Simulation summary

When InGaSeTe (R3m) (-3% biaxial strain in the (0001) plane) is calculated with LDA, the calculated energy band gap is 0.00 eV. When PtNiTe<sub>2</sub> (R3m) ((0001)-plane biaxial strain: +0.75%) is calculated with PBE+D3(BJ), the calculated energy band gap is 0.00 eV. We ran vdW-DF-C09 on Ag<sub>3</sub>Cu<sub>3</sub>Sn<sub>2</sub> (Pm) ((001)-plane biaxial strain: -0.75%) and found that its calculated energy band gap is 0.00 eV. We ran HSE06+D3(BJ) on GaBBi<sub>2</sub> (P3m1) and found that its calculated energy band gap is 0.00 eV. When Al<sub>4</sub>Se<sub>3</sub>S (P3m1) is calculated with PBEsol+D3, the calculated energy band gap is 1.10 eV. We ran HSE06 on In4P2AsSb (P-4m2) (-1.5% biaxial strain in the (001) plane) and found that its calculated energy band gap is 0.42 eV. We ran GW (G0W0@PBE) on epsilon-FeSi (P213) (-2% biaxial strain in the (111) plane) and found that its calculated energy band gap is 0.25 eV. Experimentally, unstrained FeSi (ε, B20, P213) has a band gap of 0.06 eV. We ran PBEsol on AgNiSeTe (R3m) (at 12 GPa) and found that its calculated energy band gap is 0.00 eV. When SnGe<sub>3</sub>Si<sub>2</sub>N<sub>8</sub> (Pm) ((001)-plane biaxial strain: +3.6%) is calculated with HSE06@PBE, the calculated energy band gap is 3.20 eV. When 10H-SiC (P3m1) (-3.6% uniaxial strain along [0001]) is calculated with PBEsol0, the calculated energy band gap is 3.31 eV. Experiment gives unstrained SiC (2H, P63mc) a band gap of 3.3 eV (indirect). We ran r2SCAN+rVV10 on ZrTi<sub>3</sub>Se<sub>8</sub> (Cmmm) and found that its calculated energy band gap is 0.00 eV. We ran rev-vdW-DF2 on SnMoS<sub>4</sub> (P3m1) (in the unit cell of SnMoSe<sub>4</sub>) and found that its calculated energy band gap is 0.00 eV. When Cd<sub>4</sub>SiS<sub>6</sub> (Cc) (under +1.8% shear between [010] and [100]) is calculated with HSE06+D3(BJ), the calculated energy band gap is 2.67 eV. Experimentally, unstrained Cd4SiS6 (monoclinic, Cc) has a band gap of 2.75 eV. When sulfur (Pm-3m) (+1% uniaxial strain parallel to [111]) is calculated with PBE, the calculated energy band gap is 0.00 eV. Experiment gives unstrained S (orthorhombic, Fddd) a band gap of 2.6 eV. When Bi2O2Se (I4/mmm) (+0.75% uniaxial strain along [001]) is calculated with PBEsol, the calculated energy band gap is 0.33 eV. When In2GaAl2P5 (Cm) (-3% biaxial strain in the (010) plane) is calculated with PBE+D3(BJ), the calculated energy band gap is 1.30 eV. When WMoO<sub>6</sub> (P42<sub>1</sub>2) is calculated with HSE06@PBE, the calculated energy band gap is 2.11 eV. We ran HSE03 on SnSiO4 (Cmmm) and found that its calculated energy band gap is 3.31 eV. When Ta2CN (P3m1) (-2% biaxial strain in the (0001) plane) is calculated with optB86b-vdW, the calculated energy band gap is 0.00 eV. We ran PBEsol on cadmium dolomite (CdMgC<sub>2</sub>O<sub>6</sub>) and found that its calculated energy band gap is 3.69 eV. We ran HSE06 on GeSb<sub>2</sub>S<sub>2</sub>Te<sub>2</sub> (Cm) and found that its calculated energy band gap is 0.16 eV. When cubic strontium titanate (Pm-3m) ((001)-plane biaxial strain: -4.5%) is calculated with HSE06, the calculated energy band gap is 3.20 eV. As measured, unstrained SrTiO3 (perovskite, Pm-3m) has a band gap of 3.3 eV. We ran PBEsol0 on Cd3SSeTe (P3m1) and found that its calculated energy band gap is 1.16 eV. We ran PBE on chalcopyrite silver gallium sulfide (I-42d) and found that its calculated energy band gap is 0.93 eV. Experimentally, it has a band gap of 2.62 eV (298 K).